* wurtzite-derived Mg2SbN3 in Cmc21: GW (G₀W₀@r2SCAN) calculated band gap 3.08 eV
* monoclinic Sr4ThN4 in C2/m: HSE06 calculated band gap 0.36 eV
* triclinic C12H10ClN3O4 in P-1: HSE06 calculated band gap 3.03 eV
* monoclinic BaSr2MgBr8 in P2/m: HSE06 calculated band gap 5.11 eV
* trigonal Ba3EuNb2O9 in P-3m1: HSE06 calculated band gap 0.44 eV
* cubic Rb3SbSe4 in I-43m: r2SCAN+rVV10 calculated band gap 1.91 eV
* C3H5KN2O5 in Pnnm: r2SCAN+rVV10 calculated band gap 3.49 eV
* K6HfF12 in R-3: HSE06 calculated band gap 0.00 eV